Relaxed structures from a DFT study of Pt on Mo's site at the ⟨100⟩ edge dislocation in Mo (Im-3m)

They can include metastable forms and reference structures, such as a clean host or a free molecule. Learned potentials proposed many of the starting structures, and made any amorphous part.

The defect in the dipole's cell (Mo587Pt), relaxed in PBEsol with the first 382 atoms held:
588
Lattice="33.1361 0 0 0.0801 30.9729 2.2131 0 0 8.8525" pbc="T T T"
Mo 2.434 0.115 2.214
Mo 15.677 0.063 2.215
Mo 5.752 0.269 2.214
Mo 12.323 0.321 2.215
Mo 9.05 0.395 2.215
Mo 23.997 1.814 2.214
Mo 20.755 1.873 2.214
Mo 27.247 1.895 2.215
Mo 30.522 2.029 2.214
Mo 17.471 2.063 2.214
Mo 0.67 2.172 2.214
Mo 3.99 2.324 2.214
Mo 14.122 2.3 2.215
Mo 7.349 2.524 2.214
Mo 10.694 2.629 2.215
Mo 22.416 4.029 2.215
Mo 25.617 4.036 2.215
Mo 19.206 4.133 2.215
Mo 28.83 4.128 2.214
Mo 15.973 4.303 2.215
Mo 32.056 4.253 2.214
Mo 2.166 4.386 2.214
Mo 5.458 4.538 2.214
Mo 12.685 4.525 2.216
Mo 8.857 4.796 2.215
Mo 24.039 6.228 2.215
Mo 20.884 6.273 2.215
Mo 27.196 6.273 2.215
Mo 17.724 6.394 2.215
Mo 30.359 6.372 2.214
Mo 0.39 6.494 2.215
Mo 3.573 6.622 2.215
Mo 11.289 6.626 2.218
Mo 14.548 6.554 2.215
Mo 6.757 6.777 2.215
Mo 19.416 8.543 2.215
Mo 22.511 8.459 2.215
Mo 25.614 8.457 2.215
Mo 28.721 8.528 2.214
Mo 31.82 8.642 2.214
Mo 16.344 8.687 2.215
Mo 1.76 8.773 2.214
Mo 13.34 8.846 2.216
Mo 4.787 8.926 2.214
Mo 7.712 9.121 2.216
Mo 10.466 9.086 2.216
Mo 21.018 10.728 2.215
Mo 24.078 10.677 2.214
Mo 27.144 10.715 2.214
Mo 30.202 10.817 2.214
Mo 17.98 10.856 2.215
Mo 0.104 10.951 2.214
Mo 14.979 11.032 2.215
Mo 3.113 11.105 2.214
Mo 12.019 11.245 2.215
Mo 6.087 11.284 2.215
Mo 9.059 11.44 2.216
Mo 31.664 13.139 2.214
Mo 16.539 13.212 2.215
Mo 1.531 13.295 2.214
Mo 13.554 13.409 2.215
Mo 4.524 13.46 2.214
Mo 7.526 13.598 2.215
Mo 10.556 13.59 2.215
Mo 33.128 15.487 2.214
Mo 2.993 15.645 2.214
Mo 15.066 15.583 2.214
Mo 6.005 15.781 2.215
Mo 9.036 15.83 2.215
Mo 12.066 15.757 2.214
Mo 1.456 17.835 2.215
Mo 13.58 17.935 2.214
Mo 4.477 17.969 2.215
Mo 10.555 18.044 2.214
Mo 7.514 18.054 2.215
Mo 2.918 20.157 2.215
Mo 12.102 20.246 2.214
Mo 5.977 20.26 2.215
Mo 9.043 20.297 2.214
Mo 4.4 22.446 2.214
Mo 7.506 22.517 2.214
Mo 10.61 22.515 2.213
Mo 2.761 24.602 2.214
Mo 5.925 24.702 2.214
Mo 9.081 24.747 2.214
Mo 12.236 24.702 2.214
Mo 1.064 26.721 2.214
Mo 4.29 26.847 2.214
Mo 13.915 26.841 2.214
Mo 7.504 26.938 2.214
Mo 10.705 26.945 2.214
Mo 32.45 28.802 2.214
Mo 2.599 28.945 2.214
Mo 15.65 28.911 2.214
Mo 5.874 29.08 2.214
Mo 12.366 29.101 2.214
Mo 9.124 29.161 2.214
Mo 17.444 30.911 2.214
Mo 30.687 30.859 2.214
Mo 0.778 0.038 4.427
Mo 4.091 0.192 4.427
Mo 13.983 0.196 4.428
Mo 7.407 0.346 4.428
Mo 10.68 0.395 4.428
Mo 22.375 1.824 4.427
Mo 25.617 1.842 4.427
Mo 19.115 1.961 4.427
Mo 28.881 1.958 4.428
Mo 32.161 2.1 4.427
Mo 2.322 2.247 4.427
Mo 15.801 2.174 4.428
Mo 5.661 2.414 4.427
Mo 12.339 2.514 4.428
Mo 9 2.595 4.428
Mo 24.013 4.018 4.428
Mo 20.811 4.069 4.428
Mo 27.222 4.077 4.428
Mo 17.583 4.215 4.428
Mo 30.44 4.188 4.428
Mo 0.538 4.319 4.428
Mo 14.342 4.405 4.428
Mo 3.791 4.456 4.427
Mo 7.144 4.661 4.428
Mo 10.455 4.899 4.429
Mo 22.459 6.238 4.428
Mo 25.615 6.241 4.428
Mo 19.301 6.326 4.428
Mo 28.774 6.317 4.427
Mo 31.938 6.432 4.428
Mo 16.128 6.475 4.428
Mo 1.97 6.557 4.427
Mo 12.932 6.615 4.43
Mo 5.148 6.69 4.428
Mo 8.415 6.878 4.427
Mo 24.06 8.447 4.428
Mo 20.96 8.493 4.428
Mo 27.167 8.486 4.428
Mo 17.872 8.609 4.428
Mo 30.271 8.582 4.427
Mo 0.225 8.705 4.427
Mo 3.281 8.844 4.428
Mo 14.824 8.769 4.429
Mo 11.86 8.926 4.429
Mo 6.259 9.002 4.428
Mo 9.098 9.301 4.43
Mo 22.546 10.692 4.428
Mo 25.611 10.685 4.427
Mo 19.496 10.786 4.428
Mo 28.675 10.76 4.427
Mo 16.474 10.94 4.428
Mo 31.725 10.88 4.427
Mo 1.613 11.026 4.427
Mo 13.495 11.123 4.428
Mo 4.602 11.191 4.428
Mo 7.555 11.398 4.428
Mo 10.557 11.389 4.429
Mo 0.031 13.216 4.427
Mo 15.046 13.31 4.428
Mo 3.028 13.378 4.427
Mo 6.022 13.54 4.428
Mo 12.062 13.508 4.428
Mo 9.043 13.622 4.428
Mo 1.492 15.567 4.427
Mo 4.498 15.715 4.428
Mo 13.567 15.676 4.427
Mo 7.518 15.821 4.428
Mo 10.553 15.811 4.428
Mo 2.965 17.906 4.428
Mo 5.994 18.022 4.428
Mo 12.071 18.002 4.427
Mo 9.035 18.062 4.428
Mo 4.446 20.214 4.428
Mo 7.51 20.289 4.427
Mo 10.575 20.283 4.427
Mo 2.85 22.392 4.428
Mo 5.954 22.488 4.427
Mo 9.06 22.527 4.427
Mo 12.161 22.481 4.427
Mo 4.346 24.657 4.427
Mo 7.506 24.734 4.427
Mo 10.661 24.736 4.427
Mo 2.68 26.786 4.427
Mo 5.898 26.898 4.427
Mo 12.31 26.905 4.427
Mo 9.107 26.956 4.427
Mo 0.96 28.874 4.427
Mo 4.24 29.016 4.427
Mo 14.005 29.014 4.428
Mo 7.503 29.132 4.427
Mo 10.745 29.151 4.428
Mo 32.342 30.936 4.427
Mo 2.434 0.115 6.641
Mo 15.677 0.063 6.641
Mo 5.753 0.269 6.64
Mo 12.323 0.321 6.641
Mo 9.05 0.395 6.641
Mo 23.997 1.814 6.641
Mo 20.755 1.873 6.64
Mo 27.247 1.895 6.641
Mo 30.522 2.029 6.641
Mo 17.471 2.063 6.641
Mo 0.67 2.172 6.641
Mo 3.99 2.324 6.64
Mo 14.122 2.3 6.641
Mo 7.349 2.524 6.641
Mo 10.694 2.629 6.641
Mo 22.416 4.029 6.641
Mo 25.617 4.036 6.641
Mo 19.206 4.133 6.641
Mo 28.83 4.128 6.641
Mo 15.973 4.303 6.641
Mo 32.056 4.253 6.641
Mo 2.166 4.386 6.641
Mo 5.458 4.538 6.64
Mo 12.685 4.525 6.642
Mo 8.857 4.797 6.641
Mo 24.039 6.228 6.641
Mo 20.884 6.273 6.641
Mo 27.196 6.273 6.641
Mo 17.724 6.394 6.641
Mo 30.359 6.372 6.64
Mo 0.39 6.494 6.641
Mo 3.573 6.622 6.641
Mo 11.289 6.626 6.643
Mo 14.548 6.554 6.642
Mo 6.757 6.777 6.641
Mo 19.416 8.543 6.641
Mo 22.511 8.459 6.641
Mo 25.614 8.457 6.641
Mo 28.721 8.528 6.641
Mo 31.82 8.642 6.64
Mo 16.344 8.687 6.642
Mo 1.76 8.773 6.64
Mo 13.34 8.846 6.643
Mo 4.787 8.926 6.641
Mo 7.712 9.121 6.642
Mo 10.466 9.086 6.643
Mo 21.018 10.728 6.641
Mo 24.078 10.677 6.641
Mo 27.144 10.715 6.64
Mo 30.202 10.817 6.64
Mo 17.98 10.856 6.641
Mo 0.104 10.951 6.64
Mo 14.979 11.032 6.641
Mo 3.113 11.105 6.64
Mo 12.019 11.245 6.641
Mo 6.087 11.284 6.641
Mo 9.059 11.44 6.642
Mo 31.664 13.139 6.64
Mo 16.539 13.212 6.641
Mo 1.531 13.295 6.64
Mo 13.554 13.409 6.641
Mo 4.524 13.46 6.64
Mo 7.526 13.598 6.641
Mo 10.556 13.59 6.641
Mo 33.128 15.487 6.64
Mo 2.993 15.645 6.641
Mo 15.066 15.583 6.64
Mo 6.005 15.781 6.641
Mo 9.036 15.83 6.641
Mo 12.066 15.757 6.641
Mo 1.456 17.835 6.641
Mo 13.58 17.935 6.64
Mo 4.477 17.969 6.641
Mo 10.555 18.044 6.64
Mo 7.514 18.054 6.641
Mo 2.918 20.157 6.641
Mo 12.102 20.246 6.64
Mo 5.977 20.26 6.641
Mo 9.043 20.297 6.64
Mo 4.4 22.446 6.641
Mo 7.506 22.517 6.64
Mo 10.61 22.515 6.64
Mo 2.761 24.602 6.641
Mo 5.925 24.702 6.64
Mo 9.081 24.747 6.64
Mo 12.236 24.702 6.64
Mo 1.064 26.721 6.64
Mo 4.29 26.847 6.64
Mo 13.915 26.841 6.64
Mo 7.504 26.938 6.64
Mo 10.705 26.945 6.64
Mo 32.45 28.802 6.641
Mo 2.599 28.945 6.64
Mo 15.65 28.911 6.64
Mo 5.874 29.08 6.64
Mo 12.366 29.101 6.641
Mo 9.124 29.161 6.64
Mo 17.444 30.911 6.64
Mo 30.687 30.859 6.641
Mo 0.778 0.038 8.854
Mo 4.091 0.192 8.854
Mo 13.983 0.196 8.854
Mo 7.407 0.346 8.854
Mo 10.68 0.395 8.855
Mo 22.375 1.824 8.854
Mo 25.617 1.842 8.854
Mo 19.115 1.961 8.854
Mo 28.881 1.958 8.855
Mo 32.161 2.1 8.854
Mo 2.322 2.247 8.854
Mo 15.801 2.174 8.855
Mo 5.661 2.414 8.854
Mo 12.339 2.514 8.855
Mo 9 2.595 8.855
Mo 24.013 4.018 8.855
Mo 20.811 4.069 8.854
Mo 27.222 4.077 8.854
Mo 17.583 4.215 8.854
Mo 30.44 4.188 8.854
Mo 0.538 4.319 8.854
Mo 14.341 4.405 8.855
Mo 3.791 4.456 8.854
Mo 7.144 4.661 8.855
Mo 10.456 4.897 8.856
Mo 22.459 6.238 8.855
Mo 25.615 6.241 8.855
Mo 19.301 6.326 8.855
Mo 28.774 6.317 8.854
Mo 31.938 6.432 8.855
Mo 16.128 6.475 8.855
Mo 1.97 6.557 8.854
Mo 12.932 6.615 8.857
Mo 5.148 6.69 8.855
Mo 8.415 6.878 8.854
Mo 24.06 8.447 8.855
Mo 20.96 8.493 8.855
Mo 27.167 8.486 8.854
Mo 17.872 8.609 8.855
Mo 30.271 8.582 8.854
Mo 0.225 8.705 8.854
Mo 3.281 8.844 8.854
Mo 14.824 8.769 8.856
Mo 11.86 8.926 8.856
Mo 6.259 9.002 8.855
Mo 9.098 9.301 8.856
Mo 22.546 10.692 8.854
Mo 25.611 10.685 8.854
Mo 19.496 10.786 8.855
Mo 28.675 10.76 8.854
Mo 16.474 10.94 8.855
Mo 31.725 10.88 8.854
Mo 1.613 11.026 8.854
Mo 13.495 11.123 8.855
Mo 4.602 11.192 8.854
Mo 7.555 11.398 8.854
Mo 10.557 11.389 8.855
Mo 0.031 13.216 8.854
Mo 15.046 13.31 8.855
Mo 3.028 13.378 8.854
Mo 6.022 13.54 8.855
Mo 12.062 13.508 8.855
Mo 9.043 13.622 8.855
Mo 1.492 15.567 8.854
Mo 4.498 15.715 8.855
Mo 13.567 15.676 8.854
Mo 7.518 15.821 8.855
Mo 10.553 15.811 8.854
Mo 2.965 17.906 8.854
Mo 5.994 18.022 8.855
Mo 12.071 18.002 8.854
Mo 9.035 18.062 8.854
Mo 4.446 20.214 8.854
Mo 7.51 20.289 8.854
Mo 10.575 20.283 8.854
Mo 2.85 22.392 8.854
Mo 5.954 22.488 8.854
Mo 9.06 22.527 8.854
Mo 12.161 22.481 8.854
Mo 4.346 24.657 8.854
Mo 7.506 24.734 8.854
Mo 10.661 24.736 8.853
Mo 2.68 26.786 8.854
Mo 5.898 26.898 8.854
Mo 12.31 26.905 8.854
Mo 9.107 26.956 8.854
Mo 0.96 28.874 8.854
Mo 4.24 29.016 8.854
Mo 14.005 29.014 8.854
Mo 7.503 29.132 8.854
Mo 10.745 29.151 8.854
Mo 32.342 30.936 8.854
Mo 22.565 12.931 2.215
Mo 25.607 12.92 2.214
Mo 19.54 13.04 2.216
Mo 28.644 13.004 2.215
Mo 24.084 15.142 2.217
Mo 21.054 15.218 2.215
Mo 27.118 15.188 2.214
Mo 30.13 15.328 2.215
Mo 18.054 15.394 2.215
Mo 22.566 17.386 2.213
Mo 25.592 17.371 2.217
Mo 28.596 17.515 2.214
Mo 19.57 17.575 2.214
Mo 31.589 17.68 2.214
Mo 16.584 17.766 2.214
Mo 24.066 19.548 2.18
Mo 21.118 19.745 2.21
Mo 27.029 19.685 2.213
Mo 18.151 19.948 2.21
Mo 30.003 19.87 2.211
Mo 33.014 20.024 2.215
Mo 15.145 20.12 2.214
Mo 22.684 21.937 2.245
Mo 28.318 22.048 2.209
Mo 19.812 22.129 2.207
Mo 31.353 22.202 2.213
Mo 1.298 22.333 2.213
Mo 16.788 22.288 2.213
Mo 13.709 22.43 2.212
Mo 26.333 24.197 2.211
Mo 21.821 24.344 2.234
Mo 29.537 24.349 2.21
Mo 18.575 24.42 2.211
Mo 32.726 24.479 2.214
Mo 15.398 24.578 2.213
Mo 24.252 26.189 2.222
Mo 27.655 26.431 2.213
Mo 20.425 26.457 2.209
Mo 30.951 26.585 2.213
Mo 17.147 26.669 2.212
Mo 22.424 28.347 2.212
Mo 25.772 28.452 2.213
Mo 29.131 28.648 2.214
Mo 18.996 28.676 2.213
Mo 24.071 30.581 2.214
Mo 20.796 30.656 2.214
Mo 27.368 30.703 2.214
Mo 25.41 21.868 2.271
Mo 24.085 12.91 4.427
Mo 21.049 12.974 4.428
Mo 27.127 12.952 4.427
Mo 18.036 13.12 4.428
Mo 30.157 13.067 4.427
Mo 22.568 15.164 4.427
Mo 25.601 15.151 4.427
Mo 19.554 15.303 4.427
Mo 28.623 15.259 4.427
Mo 31.629 15.408 4.427
Mo 16.561 15.489 4.427
Mo 24.078 17.369 4.427
Mo 27.099 17.431 4.427
Mo 21.062 17.473 4.427
Mo 30.092 17.597 4.428
Mo 18.079 17.67 4.427
Mo 33.089 17.759 4.428
Mo 15.088 17.857 4.427
Mo 22.568 19.589 4.426
Mo 25.565 19.577 4.427
Mo 28.516 19.782 4.427
Mo 19.64 19.863 4.426
Mo 31.506 19.948 4.427
Mo 16.654 20.035 4.427
Mo 1.395 20.094 4.428
Mo 13.628 20.189 4.427
Mo 24.028 21.653 4.426
Mo 26.89 21.969 4.427
Mo 21.253 22.067 4.425
Mo 29.849 22.129 4.427
Mo 18.29 22.207 4.426
Mo 32.895 22.27 4.428
Mo 15.25 22.364 4.426
Mo 24.68 24.108 4.427
Mo 27.966 24.286 4.427
Mo 20.172 24.369 4.425
Mo 31.143 24.417 4.428
Mo 1.18 24.542 4.427
Mo 16.99 24.499 4.427
Mo 13.82 24.647 4.427
Mo 22.658 26.076 4.426
Mo 25.964 26.317 4.427
Mo 29.326 26.517 4.427
Mo 18.774 26.574 4.427
Mo 32.581 26.654 4.427
Mo 15.537 26.759 4.427
Mo 24.118 28.391 4.427
Mo 20.778 28.465 4.426
Mo 27.46 28.559 4.428
Mo 30.797 28.725 4.428
Mo 17.317 28.8 4.427
Mo 22.439 30.581 4.427
Mo 25.715 30.629 4.427
Mo 19.136 30.779 4.427
Mo 29.029 30.781 4.428
Mo 22.565 12.931 6.64
Mo 25.606 12.92 6.64
Mo 19.54 13.04 6.64
Mo 28.644 13.004 6.638
Mo 24.084 15.142 6.637
Mo 21.054 15.218 6.639
Mo 27.118 15.188 6.64
Mo 30.13 15.329 6.639
Mo 18.054 15.393 6.64
Mo 22.566 17.387 6.64
Mo 25.592 17.37 6.638
Mo 28.595 17.515 6.641
Mo 19.57 17.574 6.64
Mo 31.589 17.68 6.641
Mo 16.584 17.766 6.64
Mo 21.118 19.744 6.643
Mo 27.029 19.685 6.642
Mo 18.152 19.948 6.643
Mo 30.004 19.87 6.645
Mo 33.014 20.024 6.641
Mo 15.146 20.119 6.639
Mo 22.682 21.935 6.606
Mo 25.409 21.87 6.581
Mo 28.317 22.048 6.645
Mo 19.811 22.129 6.644
Mo 31.353 22.201 6.642
Mo 1.298 22.333 6.642
Mo 16.787 22.288 6.64
Mo 13.709 22.43 6.642
Mo 26.333 24.198 6.642
Mo 21.821 24.343 6.616
Mo 29.537 24.349 6.644
Mo 18.575 24.42 6.641
Mo 32.726 24.479 6.64
Mo 15.398 24.578 6.64
Mo 24.252 26.189 6.632
Mo 27.655 26.431 6.642
Mo 20.426 26.457 6.643
Mo 30.951 26.585 6.642
Mo 17.147 26.669 6.642
Mo 22.424 28.347 6.642
Mo 25.773 28.452 6.642
Mo 29.131 28.648 6.641
Mo 18.996 28.676 6.641
Mo 24.071 30.581 6.64
Mo 20.796 30.656 6.639
Mo 27.368 30.703 6.642
Mo 24.067 19.548 6.673
Mo 24.086 12.912 8.853
Mo 21.049 12.972 8.854
Mo 27.128 12.95 8.853
Mo 18.036 13.121 8.854
Mo 30.157 13.068 8.853
Mo 25.603 15.149 8.853
Mo 22.566 15.161 8.853
Mo 19.551 15.298 8.854
Mo 28.626 15.253 8.853
Mo 31.63 15.408 8.854
Mo 16.56 15.49 8.854
Mo 24.077 17.331 8.853
Mo 21.049 17.448 8.853
Mo 27.111 17.406 8.853
Mo 30.095 17.596 8.854
Mo 18.076 17.67 8.853
Mo 33.089 17.761 8.854
Mo 15.086 17.858 8.853
Mo 22.539 19.542 8.853
Mo 25.587 19.513 8.853
Mo 28.516 19.786 8.853
Mo 19.638 19.867 8.853
Mo 16.655 20.04 8.853
Mo 31.505 19.952 8.854
Mo 1.395 20.094 8.854
Mo 13.628 20.189 8.853
Pt 24.08 21.634 8.852
Mo 26.786 21.962 8.853
Mo 21.366 22.057 8.852
Mo 29.808 22.129 8.854
Mo 18.335 22.21 8.852
Mo 32.887 22.269 8.854
Mo 15.26 22.364 8.853
Mo 24.573 24.168 8.854
Mo 20.197 24.346 8.852
Mo 27.949 24.272 8.853
Mo 31.141 24.413 8.854
Mo 1.179 24.541 8.853
Mo 16.995 24.496 8.853
Mo 13.821 24.647 8.853
Mo 22.662 26.059 8.852
Mo 25.964 26.308 8.854
Mo 29.316 26.511 8.854
Mo 18.782 26.565 8.853
Mo 32.579 26.652 8.853
Mo 15.539 26.757 8.853
Mo 24.115 28.387 8.853
Mo 20.774 28.468 8.853
Mo 27.457 28.553 8.854
Mo 30.797 28.724 8.854
Mo 17.32 28.799 8.853
Mo 22.44 30.581 8.853
Mo 25.717 30.63 8.854
Mo 19.138 30.779 8.853
Mo 29.029 30.78 8.854
